DFT results

formula & system & functional & remark & product-complex free energy at 25 °C, referenced to the free reactants [kJ mol⁻¹] \\
\hline
the aqueous cleavage of the Ge-Si bond of Ge(SiH3)(OH)2-SiH3 (a cluster model of SiGe) by F⁻ & 4 further explicit waters, etchant at 1 mol/L, associative path & r2SCAN-D4/SMD//B3LYP-D4 & this method missed its lab check & -3.2 \\
aqueous-phase hydrolysis of the B-O linkage by H₃O⁺ in the B(OH)₂-OB(OH)₂ cluster representing B₂O₃ & associative pathway, 3 additional explicit waters, etchant concentration 1 mol/L & PBE0-D3(BJ)/SMD//B3LYP-D4 & this method missed its lab check; probably too high, as the hydronium must stay beside the bond & 23.0 \\
the aqueous cleavage of the Si-O bond of SiF3-OSiH3 (a cluster model of SiO2) by water (helped by H3PO4) & 3 further explicit waters, etchant at 1 mol/L, associative path & DLPNO-CCSD(T)/CBS//B3LYP-D4 plus ωB97M-V/SMD solvation & this method missed its lab check & 46.2 \\
aqueous cleavage of the Si-Si bond of Si(OH)-Si across the dimer of a nine-atom cage cut from Si(100) and capped with H (a cluster model of silicon) by F⁻ & associative pathway, 3 additional explicit waters, etchant concentration 1 mol/L & ωB97M-V/C-PCM//B3LYP-D4 & this method missed its lab check & -59.6 \\
the aqueous cleavage of the Si-N bond of Si(NH2)3-NHSi(CH3)3 (a cluster model of SiCN) by F⁻ & 3 further explicit waters, etchant at 1 mol/L, associative path & PBE0-D3(BJ)/SMD//B3LYP-D4 & this method missed its lab check & 16.4 \\